First-principles data

crystal  space group  case  method  valence band maximum below the vacuum level [eV]
spinel cadmium indium sulfide(1 1 0) surface  -  half a plane of S termination above half a plane of In, half a plane of S and CdInS$_{2}$, from the bulk band edges  hybrid DFT (HSE06)  7.22
Ca4PdO6  R-3c  (10-11) surface, ending in O over 2 Ca, from the bulk band edges  DFT (r2SCAN)  4.07